Computed values

Within r²SCAN+rVV10, BeB2O4 (Iba2) is found to have a calculated band gap Eg of 7.34 eV. defect chalcopyrite mercury gallium selenide (I-4) was studied in hybrid DFT (HSE06), where its calculated band gap Eg equals 1.86 eV. Measurements on it find a band gap of 1.95 eV (single crystal, photoelectric measurements).